Computed values

[PET-OMat-S+D3(BJ) (machine-learned potential)] low quartz (SiO2), -2% biaxial strain in the (0001) plane: strain energy = 2.956 meV per atom, half-trace of the in-plane stress tensor (compression negative) = -1.937 GPa
[PET-OMAD-S (machine-learned potential)] GeBi2Te4, atomically thin sheet, +1% biaxial strain in its plane: strain energy = 0.991 meV per atom, mean in-plane stress (σ_xx + σ_yy)/2 (negative in compression) = 0.691 N/m
[PET-OMAD-S (machine-learned potential)] Ni4SiGe3 (No. 6), +2% biaxial strain in the (001) plane, other dimensions held: strain energy = 11.15 meV per atom, half-trace of the in-plane stress tensor (compression negative) = 6.618 GPa
[revTPSS] Sc3In2N5 (No. 139), -2% biaxial strain in the (001) plane: strain energy = 14.17 meV per atom, half-trace of the in-plane stress tensor (compression negative) = -8.991 GPa
[CHGNet 0.3.0 (machine-learned potential)] Co3Ni3PdZn (P4mm), -0.5% biaxial strain in the (110) plane: strain energy = 0.273 meV per atom, half-trace of the in-plane stress tensor (compression negative) = -0.704 GPa
[MACE-MPA-0 (machine-learned potential)] GeSi6C (No. 6), +1.6% uniaxial strain along [010]: strain energy = 1.211 meV per atom, applied uniaxial stress (σ > 0 for tension) = 1.397 GPa
[r2SCAN] Mg3ZnO4 (No. 221), +0.75% shear strain between [001] and [110]: strain energy = 0.231 meV per atom, stress in shear = 1.041 GPa
[PET-OMAD-S (machine-learned potential)] WAl4 (No. 8), +0.5% uniaxial strain along [001]: strain energy = 0.247 meV per atom, applied uniaxial stress (σ > 0 for tension) = 0.984 GPa
[SevenNet-l3i5 (machine-learned potential)] W3MoO12 (P4), -2% uniaxial strain along [001]: strain energy = 3.742 meV per atom, applied uniaxial stress (σ > 0 for tension) = -4.534 GPa
[PET-OMat-S (machine-learned potential)] Al3PAs2 (No. 119), +2.4% uniaxial strain along [001]: strain energy = 3.160 meV per atom, applied uniaxial stress (σ > 0 for tension) = 1.921 GPa
[PBE] SnSi3C4 (P3m1), +2% biaxial strain in the (0001) plane: strain energy = 13.19 meV per atom, half-trace of the in-plane stress tensor (compression negative) = 8.536 GPa
[Stillinger-Weber (force field)] HgZnTe2 (No. 160), +1.2% biaxial strain in the (11-20) plane: strain energy = 2.016 meV per atom, half-trace of the in-plane stress tensor (compression negative) = 0.875 GPa
[r2SCAN+rVV10] In2AlAsSb2 (P3m1), +2% biaxial strain in the (0001) plane: strain energy = 8.077 meV per atom, half-trace of the in-plane stress tensor (compression negative) = 2.046 GPa
[PET-OMAD-S (machine-learned potential)] Pt3NiSi4 (Pm), +2% biaxial strain in the (001) plane, other dimensions held: strain energy = 13.88 meV per atom, half-trace of the in-plane stress tensor (compression negative) = 7.453 GPa
[PBE] SnGeSiN4 (No. 6), +5.4% shear strain between [010] and [001]: strain energy = 5.618 meV per atom, stress in shear = 2.508 GPa
[vdW-DF-C09] wurtzite GaSb (No. 186), -1% biaxial strain in the (0001) plane: strain energy = 2.301 meV per atom, half-trace of the in-plane stress tensor (compression negative) = -1.238 GPa
[SevenNet-0 (machine-learned potential)] Cs2Pb2Br3I3 (No. 65), +1.5% biaxial strain in the (010) plane: strain energy = 2.788 meV per atom, half-trace of the in-plane stress tensor (compression negative) = 0.605 GPa
[MACE-MPA-0 (machine-learned potential)] GeSiN2O (No. 4), +2% biaxial strain in the (100) plane, other dimensions held: strain energy = 7.671 meV per atom, half-trace of the in-plane stress tensor (compression negative) = 4.605 GPa
[LDA] Mg2Zn2SeTe3 (No. 42), -1.5% uniaxial strain along [100]: strain energy = 1.120 meV per atom, applied uniaxial stress (σ > 0 for tension) = -0.838 GPa
[GFN1-xTB (tight binding)] TiO2-II (No. 60), +0.5% biaxial strain in the (010) plane: strain energy = 0.413 meV per atom, half-trace of the in-plane stress tensor (compression negative) = 1.436 GPa
[GFN1-xTB (tight binding)] RuNi3Si4 (No. 6), +0.5% biaxial strain in the (001) plane: strain energy = 0.426 meV per atom, half-trace of the in-plane stress tensor (compression negative) = 0.759 GPa
[PET-MAD-S 1.6 (machine-learned potential)] 14H-SiC (P3m1), -3.6% biaxial strain in the (0001) plane: strain energy = 50.28 meV per atom, half-trace of the in-plane stress tensor (compression negative) = -23.26 GPa
[MACE-MPA-0 (machine-learned potential)] CoNi3Si8 (No. 221), +0.75% biaxial strain in the (001) plane: strain energy = 0.879 meV per atom, half-trace of the in-plane stress tensor (compression negative) = 1.410 GPa
[MACE-MPA-0+D3(BJ) (machine-learned potential)] GeSi3O8 (C2), +2% biaxial strain in the (001) plane, other dimensions held: strain energy = 2.098 meV per atom, half-trace of the in-plane stress tensor (compression negative) = 1.115 GPa
[MACE-MPA-0 (machine-learned potential)] TiVSi2 (No. 71), +3% uniaxial strain along [001], other dimensions held: strain energy = 9.393 meV per atom, applied uniaxial stress (σ > 0 for tension) = 6.995 GPa
[EAM (force field)] CoAgCu3 (I4mm), +1.6% biaxial strain in the (001) plane, other dimensions held: strain energy = 4.609 meV per atom, half-trace of the in-plane stress tensor (compression negative) = 3.455 GPa
[PBE+D3(BJ)] HfSeS (No. 164), -4.5% biaxial strain in the (0001) plane, other dimensions held (remark: doubtful): strain energy = 46.08 meV per atom
[GFN1-xTB (tight binding)] MoSeS (P-3m1), +3.6% biaxial strain in the (0001) plane (remark: doubtful: it relaxed to a cell whose proportions differ from the given one's by over 8%): strain energy = 24.60 meV per atom, half-trace of the in-plane stress tensor (compression negative) = 5.406 GPa
[MACE-MPA-0 (machine-learned potential)] ThHg2 (No. 194), -1.2% biaxial strain in the (10-10) plane: strain energy = 2.560 meV per atom, half-trace of the in-plane stress tensor (compression negative) = -1.356 GPa
[PET-OMAD-S+D3(BJ) (machine-learned potential)] W2S3Se (No. 25), -1% uniaxial strain along [001]: strain energy = 1.338 meV per atom, applied uniaxial stress (σ > 0 for tension) = -2.418 GPa
[MACE-MPA-0 (machine-learned potential)] Al4P3As (No. 8), +3.6% biaxial strain in the (001) plane: strain energy = 23.46 meV per atom, half-trace of the in-plane stress tensor (compression negative) = 4.773 GPa
[PET-OMat-S (machine-learned potential)] Ba2TiSnO6 (No. 123), +3% biaxial strain in the (001) plane: strain energy = 20.11 meV per atom, half-trace of the in-plane stress tensor (compression negative) = 7.288 GPa